Q: What does rVV10 give for Pt2S2SeTe (Pm) (+0.75% shear strain between [010] and [100])?
A: The frequency of the lowest Γ-point optical mode (negative values denote imaginary frequencies) is 93.03 1/cm.

Q: What does HSE06+D3 give for Hg₃Ga₃Te₂SeI₃ (P31m)?
A: The frequency of the lowest Γ-point optical mode (negative values denote imaginary frequencies) is 31.74 1/cm.

Q: What does DFT-PBEsol give for ordered MgS₀.₂Se₀.₈ (Immm) (remark: doubtful)?
A: The m_e* is 0.29 m0.

Task: estimate the DFT-PBEsol result for CdSnGeZnO4 (Pm) (+4.5% shear strain between [010] and [001]).
Answer: frequency of the lowest Γ-point optical mode (negative values denote imaginary frequencies) 62.04 1/cm

Task: estimate the DFT-PBEsol result for TiNbAl₆ (P4/mmm).
Answer: bulk modulus 122 GPa

Task: estimate the DFT-PBEsol result for TiCoGe (P-62m) (+1.2% biaxial strain in the (0001) plane) (remark: doubtful: the average over energy may be far from the value at the Fermi level itself, and can even change the other way).
Answer: N(E) within ~0.2 eV of E_F 0.826 states/eV per atom

Task: estimate the rVV10 result for H₂InCl₅ (P1) (remark: without LO-TO splitting).
Answer: maximum zone-center phonon frequency (no LO-TO splitting) 2600 1/cm

Task: estimate the DFT-PBEsol result for Cu2GaBTe2Se2 (C2).
Answer: m_e* 0.21 m0

Task: estimate the HISS result for Pb2Ge3SeTe4 (Imm2).
Answer: calculated E_g 0.80 eV

Q: What does WC give for ReFeB₂ (Amm2)?
A: The calculated E_g is 0.00 eV.

Q: What does HSE06+BSE give for SrSiN2 (I-42d)?
A: The electron–hole binding energy of the lowest direct excitonic state is 0.486 eV, the optical gap (lowest bright exciton) is 4.305 eV and the index of refraction at 589 nm (excitons included) is 2.287.

Task: estimate the rev-vdW-DF2 result for CrRh₂Sn (I4/mmm).
Answer: N(E) within ~0.4 eV of E_F 0.584 states/eV per atom and highest spin magnetic moment among all atomic sites 2.748 μ_B

Q: What does DFT-PBEsol give for antiperovskite Ca3NBi (Pm-3m)?
A: The length of lattice vector a is 4.843 Å, the crystallographic density D_x is 5.017 g/cm³, the average nearest-neighbor distance is 2.622 Å, the minimum distance from N to its nearest neighbors is 2.422 Å and the d_max from N to its first coordination shell is 2.422 Å.
When Ca3NBi (Pm-3m) is measured, a = 4.888 Å (cubic Pm3m anti-perovskite, 305 K).

Task: estimate the DFT-r2SCAN result for LaSeS (Cm).
Answer: calculated E_g 1.75 eV

Q: What does MS-PBEl give for Sr₂MgAlIn₂ (Cm) (+1.5% uniaxial strain along [010])?
A: The V/N is 29.7 Å³/atom.

Q: What does DFT-r2SCAN give for MoAg3 (Pmmm)?
A: The formation enthalpy is 0.50 eV/atom.

Task: estimate the PET-MAD-S 1.6 (machine-learned potential) result for BaCaIn₂Al₂Te₈ (P422).
Answer: V/N 35.8 Å³/atom

Task: estimate the DFT-PBEsol result for Ga₄NP₂As (P4̄m2).
Answer: frequency of the lowest Γ-point optical mode (negative values denote imaginary frequencies) 68.26 1/cm, isotropic average of the lattice thermal conductivity tensor at 300 K 17.74 W/(m·K), κ_L (⊥ c, 300 K) 19.30 W/(m·K) and average κ_L at 300 K (isotopically pure) 18.05 W/(m·K)

Task: estimate the DFT-PBEsol result for Be₆Te₅O (P31m).
Answer: harmonic mean of the directional hole effective masses 0.353 m0, modulus of rigidity (Hill average) 45.85 GPa, Young's modulus E in the Hill approximation 113.4 GPa, Γ-point frequency of the computational cell's topmost phonon branch 620.7 1/cm, energy relative to the composition-weighted average of BeO and BeTe in their P63mc forms 178.9 meV/atom and Poisson's ratio (Hill) 0.237

Q: What does DFT-PBEsol give for Ag₃NbSe₂Te₂ (Cmm2)?
A: The formation enthalpy is -0.29 eV/atom.

Q: What does PET-OMat-S (machine-learned potential) give for Bi₂InSbSe₆ (Pm)?
A: The polycrystalline transverse sound velocity is 1.263 km s⁻¹ and the elastic Debye temperature θ_D is 134.4 K.

Task: estimate the SCAN0 result for SeF₄ (P2₁) (at 0.5 GPa).
Answer: calculated E_g 6.77 eV

Task: estimate the DFT-r2SCAN result for Ta₂Si (I4/mcm) (+1.2% uniaxial strain along [100]).
Answer: N(E) within ~0.2 eV of E_F 0.498 states/eV per atom, strain energy 1.759 meV/atom and uniaxial stress σ (positive in tension) 3.007 GPa

Task: estimate the DFT-PBEsol result for Cu₂MnZrO₄ (Amm2).
Answer: formation enthalpy -1.54 eV/atom